Calculated properties

## [1-210](10-14) symmetric tilt GB (tilt axis, then GB plane) in hcp Hf
PBEsol + Landauer transport results
remark: the same calculation in r2SCAN missed its lab check
area-specific resistance: 2.77 fΩ m²
mean probability of electron backscattering at the interface: 62.1 %
areal Landauer conductance: 0.2247 ×10¹⁵ S/m²

## amorphous multicomponent oxide with In, Ga and Zn cations in a mole ratio of 2:3:1, In atom (neighbours O at 2.13, 2.13, 2.14, 2.17 and 2.19 Å; nearest metal In at 3.22 Å; 4.53 Å from the defect) at an O vacancy (charge +1; the missing O was bonded to 2 Ga and 1 Zn; nearest metals Ga at 1.8 Å, Zn at 2.0 Å, In at 2.5 Å, Ga at 3.0 Å and Zn at 3.2 Å)
r2SCAN results
remark: not checked against measurements; a learned potential made the glass; it may ionize in a larger cell; this method's Ga and In couplings were 30 to 70% too small in two measured radicals; the isotropic part lacks core polarization; this form is never the stable one in HSE06
isotropic part of the ¹¹⁵In hyperfine tensor: 182 MHz
smallest-magnitude principal value of the ¹¹⁵In hyperfine tensor: 179 MHz
¹¹⁵In hyperfine coupling tensor principal component (intermediate in magnitude): 179 MHz
principal hyperfine parameter Aii of ¹¹⁵In (largest in magnitude): 187 MHz

## the aqueous cleavage of the Ga-O bond of Ga(OH)2(H2O)-OZn(OH)(H2O)2 (a cluster model of an oxide of In, Ga, Zn or Sn, such as IGZO or ITO) by water, 3 further explicit waters, in pure water, hydrolysis
PBE0-D3(BJ)/SMD//B3LYP-D4 results
remark: this method missed its lab check; the metal has fewer neighbors than in many solids, so may react far more easily than its film; the metal may hold too few waters; ωB97M-V's barriers on metals are below measured ones; forms with a further bridge, which can be much lower, were left out
Gibbs free energy of activation ΔG‡ at 25 °C for the greatest climb from the reactants or any previously reached minimum: 50.6 kJ/mol
lg(k/s⁻¹) per bond from Eyring theory in pure H2O at 25 °C: 3.9

## one Zr atom on free-standing monolayer 1T-HfS2 with two S vacancies, one in each face and as close as they can be
HSE06+rVV10 on r2SCAN+rVV10 geometries results
remark: not checked against measurements; a trap on the path costs more to leave
Eb for penetration through the sheet, from the landing site: 2.15 eV

## Al21Pd8 (I41/a)
r2SCAN+rVV10//rev-vdW-DF2 results
remark: counts from a falsely ferromagnetic state of an element
formation energy: -0.55 eV atom⁻¹

## Mg/Ti co-substituted wurtzite GaN with cation-site fractions of 16.7% Mg and 16.7% Ti, 0 GPa, Ga32Mg8Ti8N48 quasirandom supercell, single configuration, one polar domain
PBEsol results
remark: not checked against measurements
second-order elastic constant C11: 286 GPa
second-order elastic constant C12: 127 GPa
second-order elastic constant C13: 106 GPa
second-order elastic constant C33: 274 GPa
second-order elastic constant C44: 75 GPa

## the reaction CH3NH* → CH2NH* + H* on Al-terminated γ-TiAl(110)
harmonic transition-state theory on r2SCAN+rVV10//rev-vdW-DF2 results
remark: the same calculation in rev-vdW-DF2 missed its lab check on barriers; the slab's lower magnetic state isn't used
log10 k_fwd (s⁻¹) at 200 °C: -1.7
log10 k_fwd (s⁻¹) at 300 °C: 0.8
log10 k_fwd (s⁻¹) at 400 °C: 2.6
log10 of the reverse rate coefficient in s⁻¹ per surface site at 300 °C, for unit coverages of the reacting species: 2.5

## amorphous multicomponent oxide with In, Ga and Zn cations in a mole ratio of 3:1:1, O atom (bonded to 3 In; 2.52 Å from the defect) at an O vacancy holding one H (charge -1; as H on metal; the missing O was bonded to 3 In and 1 Ga; nearest metals Ga at 1.4 Å, In at 2.0 Å, In at 2.5 Å, In at 3.6 Å and Ga at 3.9 Å)
LAK on r2SCAN geometries results
remark: such values missed their lab check; a learned potential made the glass; metals trap two of the electrons, and in HSE06 such forms are almost never as stable as charge +1
C_Q (e²qQ/h) of ¹⁷O: 4.23 MHz

## gaseous Si(vinyl)F, name: fluoro(vinyl)silicon
ωB97M-V//ωB97X-D3(BJ) results
2S+1 (ground state): 1

## an isolated pair of neutral Cs and W atoms, lowest electronic state found, relative to the separate atoms
scalar-relativistic MP2 results
remark: not checked against measurements; lacks spin-orbit coupling, which matters here; less sure, as one determinant describes the pair poorly
V(r = 2.6 Å): -0.080 eV
V(r = 2.8 Å): -0.519 eV

## W(110) (clean surface), reaction [CH3S]* + Mo(CO)6 → [CH3S]Mo(CO)5* + CO at a full inhibitor layer of methanethiol (bound by MeSH → CH3S* + ½ H2; 8.1 per nm²), 1.48 nm² surface unit cell
rev-vdW-DF2//r2SCAN+rVV10 results
remark: not checked against measurements; a product has no bond to the surface, and might desorb
ΔEr for forming the adsorbed products from the non-interacting reactants: 1.37 eV
ΔEr for non-interacting reactants going to non-interacting products: 1.54 eV

## the reaction CCCCHO* + O* → CCCCO* + OH* on Mo(110)
rev-vdW-DF2 results
remark: this method missed its lab check
barrier height from the separately adsorbed reactants: 2.04 eV

## BaGe3 (P63/mmc), after r2SCAN structural relaxation
PBEsol + Boltzmann transport with a constant relaxation time results
remark: the same calculation in r2SCAN missed its lab check on Hall coefficients for a constant mean free path; so anisotropic that a polycrystal's value can lie far from the mean
ordinary low-field Hall coefficient RH for B ∥ a at 295 K (negative for electrons): -0.817 ×10⁻¹⁰ m³/C
ordinary Hall resistivity per unit field ρH/B at 295 K for weak B along c (negative for electron-like conduction): -20.8 ×10⁻¹⁰ m³/C
orientationally averaged weak-field ordinary Hall coefficient at 295 K: -7.47 ×10⁻¹⁰ m³/C

## gaseous VO2Cl, name: chlorodioxovanadium
ωB97M-V//ωB97X-D3(BJ) results
remark: not checked against measurements; the double hybrid and the other functionals disagree
first vertical ionization energy: 11.70 eV
adiabatic ionisation energy: 11.20 eV

## β-Ga2O3 (C2/m), C on O's site, threefold (two tetrahedral Ga neighbors) O site, charge +4, C relaxed off the site, like an interstitial beside a vacancy, no free-carrier scattering, 1e20 defects/cm³, averaged over directions
HSE06 (partly with r2SCAN force constants) + T-matrix and Boltzmann transport results
remark: the same calculation in r2SCAN missed its lab check on dopants that give free carriers; rough, as an atom is too loosely held to be harmonic
κ_lat at 300 K with the defects modeled as pure mass disorder: 16.2 W/m·K

## gaseous benzotriazole, N atom (bonded to 2 N), isolated gas-phase molecule
PBEsol ΔSCF on r2SCAN+rVV10 geometries results
EB(N 1s) (E_vac = 0, calibrated to one experimental line): 406.22 eV
nitrogen 1s core-electron binding energy shift (ΔCEBE) from N bonded to 3 H in gaseous NH3: 0.70 eV

## 4H-SiC with SiO2 films on its polar faces (model 4), Si atom (bonded to 4 C at 1.78 to 1.92 Å; 1.8 Å from the defect's centre; 1.4 Å into the 4H-SiC from the interface at the C face (000-1) of 4H-SiC) at a C dangling bond (backed by three Si) (charge -1; 0.9 Å into the 4H-SiC from the interface at the C face (000-1) of 4H-SiC) in a stack
r2SCAN ΔSCF on HSE06 geometries results
remark: atoms' shifts narrowly missed their lab check; one small model of the interface; the frozen core made Si's shifts 12% too large in test molecules
shift in the silicon 2p core-electron binding energy from its mean inside the pristine 4H-SiC: -1.11 eV

## gas-phase dissociative electron attachment e⁻ + HfMe(OMe) → HfMe⁻ + OCH3
r2SCAN-D4//ωB97X-D3(BJ) results
remark: not checked against measurements
thermochemical threshold at 0 K: 4.57 eV

## bare Cu(111), reaction [C6H6N]* + Hf(MeCp)2Me(OMe) → Me* + [C6H6N]Hf(MeCp)2(OMe) (Hf(MeCp)2Me(OMe) = methoxo(methyl)bis(methylcyclopentadienyl)hafnium) at a full inhibitor layer of aniline (bound by aniline → C6H6N* + ½ H2; 5.4 per nm²), less one molecule per cell,, 1.48 nm² cell, gas at 10 Pa
transition-state theory on r2SCAN+rVV10 results
remark: not checked against measurements; a higher saddle may lie on the way; a surface atom is drawn up, over an unknown barrier; an inhibitor lifts off the surface, over an unknown barrier; from a constrained structure, not a true saddle; with estimated vibrations
activation energy of the reaction from the adsorbed state, from the local Arrhenius slope at 250 °C: 1.91 eV
log10 of the pre-exponential factor for the reaction from the adsorbed state in s⁻¹ at 250 °C: 11.6
log10(k/s⁻¹) from the adsorbed state at 250 °C: -6.8
log10(k_rev/s⁻¹) at 250 °C: 9.7
log10 of the reaction probability at 250 °C: -20.7

## titanium trialuminide (I4/mmm), tin diffusion via vacancies, on the Al sublattice, in a pair with one Al vacancy
RPBE on r2SCAN geometries results
remark: not checked against measurements
impurity–vacancy binding energy (positive if attractive): 0.27 eV

## O vacancy in the vicinity of the a-InGaZn4O7/a-Al2O3 interface, z = 1.0 Å into a-InGaZn4O7 (z = 0 at interface 1), bonding neighbors: 1 Al, 2 Ga, 1 Zn
HSE06 results
remark: one site in one model
total spin magnetization in charge state 0: 0.00 μ_B
shortest Al-Ga distance across the vacancy in charge state 0: 3.02 Å

## Ru(0001) (clean surface), bis(ethylcyclopentadienyl)ruthenium adsorbed on a full inhibitor layer of thiophene (bound by thiophene → C4H4S*; 2.5 per nm²), less one molecule per cell,, 1.57 nm² surface unit cell
optB88-vdW//r2SCAN+rVV10 results
remark: not checked against measurements
energy change on adsorption of the intact molecule (negative if bound): -1.29 eV

## gas-phase dissociative electron attachment e⁻ + InMe2(NMe2) → InMe2 + NMe2⁻
CCSD(T)//ωB97X-D3(BJ) results
remark: not checked against measurements
thermochemical threshold at 0 K: 2.29 eV

## W on Si's site in free-standing monolayer WSi2N4
rev-vdW-DF2 results
remark: an unsure charge correction; such values missed their lab check
(2-/1-) thermodynamic transition level above the valence band edge: 2.57 eV
(2-/1-) thermodynamic transition level below the conduction band edge: -0.49 eV
(-1/-2) charge transition level relative to the vacuum level: -2.78 eV

## bixbyite indium oxide (Ia-3), O_i, charge -1, spin 1/2, about C1 symmetry, nucleus: In with 6 O at 2.14 to 2.23 Å, 3.64 Å from the atom with the most spin
PBEsol on HSE06 geometries results
remark: this charge is never the stable one
¹¹⁵In nuclear quadrupole coupling constant: 144 MHz
Voronoi spin population of the atom: 0.001 electrons

## amorphous InGaZnO4 of low density (5.24 g/cm³), Zn atom (bonded to 5 O; to 4 O without the defect; 3.79 Å from the defect) at an O vacancy (charge +2; the missing O was bonded to 1 In, 2 Ga and 1 Zn; nearest metals Ga at 1.9 Å, Ga at 2.0 Å, Zn at 2.1 Å, In at 2.5 Å and Zn at 3.7 Å)
r2SCAN results
remark: such values missed their lab check; a learned potential made the glass; includes a lasting rearrangement of the glass
⁶⁷Zn quadrupole coupling constant (C_Q): -27.5 MHz
quadrupolar asymmetry parameter ηQ: 0.25

## one Fe atom on free-standing pristine monolayer GaS
HSE06+rVV10 on r2SCAN+rVV10 geometries results
remark: not checked against measurements; a trap on the path costs more to leave
Eb for penetration through the sheet, from the landing site: 0.01 eV

## gas-phase dissociative electron attachment e⁻ + InMe2(nBu) → InMe(nBu)⁻ + CH3
r2SCAN-D4//ωB97X-D3(BJ) results
remark: not checked against measurements
thermochemical threshold at 0 K: 1.22 eV

## gaseous PtCl(CO), name: carbonylchloroplatinum
B2GP-PLYP-D3(BJ)//ωB97X-D3(BJ) results
remark: not checked against measurements
first vertical ionization energy: 10.31 eV
adiabatic ionisation energy: 9.83 eV
vertical first electron affinity: 3.61 eV
adiabatic EA: 3.81 eV
VDE of the anion: 3.93 eV

## amorphous multicomponent oxide with In, Ga and Zn cations in a mole ratio of 5:1:6, In atom (bonded to 5 O; 2.12 Å from the defect) at an O vacancy (charge +2; the missing O was bonded to 4 In; nearest metals In at 1.7 Å, In at 2.1 Å, In at 2.3 Å, In at 2.5 Å and Zn at 3.2 Å)
r2SCAN results
remark: not checked against measurements; a learned potential made the glass; includes a lasting rearrangement of the glass; without the cell's charged background, about 0.2 eV higher per unit of positive charge; with the core hole its sign may differ
ΔEB(In 1s, initial state) with respect to the pristine-film In average: 0.54 eV
initial-state ΔBE(In 1s) vs. the same atom without the defect: 0.28 eV

## Ca/Hf co-substituted wurtzite AlN with cation-site fractions of 16.7% Ca and 16.7% Hf, relaxed lattice parameters and positions (zero stress), one Al32Ca8Hf8N48 SQS, no configurational averaging
HSE06 results
longitudinal wave velocity along the c axis at constant electric displacement: 7.16 km/s

## nitrogen substituting for oxygen in amorphous indium gallium zinc oxide (In:Ga:Zn = 1:3:2), O site, defect-free cell: d(O–Ga) = 1.79 Å, d(O–Zn) = 1.94, 2.10 Å, d(O–In) = 2.41 Å
HSE06 results
remark: a learned potential made the glass; not checked against measurements, and a related check on crystals missed; the RPA puts such levels lower in energy; one site in one model; includes a lasting rearrangement of the glass
(1-/1+) thermodynamic transition level below the conduction band edge: 0.92 eV